Computed values

| Crystal | Symmetry | System | Functional | Remark | Formation enthalpy [eV] |
|---|---|---|---|---|---|
| orthorhombic perovskite potassium niobate | - | neutral Li$_\text{i}$, relative to the pure elements, supercell of 30 atoms | rSCAN | doubtful: it includes the strain energy of another functional's geometry | -0.48 |
| SrCuP | P6$_{3}$/mmc | neutral v$_\text{P}$, relative to the pure elements, supercell of 24 atoms | SCAN | doubtful: it includes the strain energy of another functional's geometry | 3.98 |
| ordered Mg$_{0.5}$Zn$_{0.5}$O | Pmc2$_{1}$ | neutral v$_\text{O}$ (site 1 of 2), relative to the pure elements, supercell of 32 atoms | MACE-MPA-0 (machine-learned potential) | - | 5.27 |
| MgAl$_{3}$ | Cmmm | neutral Al$_\text{Mg}$, 32-atom simulation cell, Mg-rich chemical potentials | DFT-PBEsol | - | -0.05 |